| Formula | Case | Theory | Remark | Result |
|---|---|---|---|---|
| amorphous Zn77Ge13Si10 oxide | - | r2SCAN+rVV10 | a learned potential made the glass; this method failed its lab check; its conductivities tend to be low | Allen-Feldman thermal conductivity at 300 K 0.713 W m⁻¹ K⁻¹; heat diffusivity at 300 K 0.271 mm²/s |
| Ga<sub>5</sub>Se<sub>59</sub>Si<sub>13</sub>Te<sub>23</sub> glass | - | hybrid DFT (HSE06) | a learned potential made the glass | theoretical bandgap without tail states 1.834 eV |
| O<sub>0.6667</sub>Hf<sub>0.1667</sub>Si<sub>0.1667</sub> glass | iron on the hafnium site (FeHf), ⟨…⟩ over sites | DFT (r2SCAN) | the same calculation in HSE06 failed its lab check; a learned potential made the glass | charge-state transition level (0/+) referenced to the VBM -0.07 eV; charge-state transition level (-/0) referenced to the VBM 1.17 eV; charge-state transition level (2-/-) referenced to the VBM 3.14 eV; charge-state transition level (3-/2-) referenced to the VBM 4.77 eV; charge-state transition level (-/+) referenced to the VBM 0.55 eV |
| Zn<sub>0.62</sub>Ga<sub>0.17</sub>Si<sub>0.12</sub>In<sub>0.09</sub>O<sub>1.25</sub> glass | - | r2SCAN+rVV10 | a learned potential made the glass; this method failed its lab check; its conductivities tend to be low | κ<sub>AF</sub>(600 K) 0.804 W m⁻¹ K⁻¹ |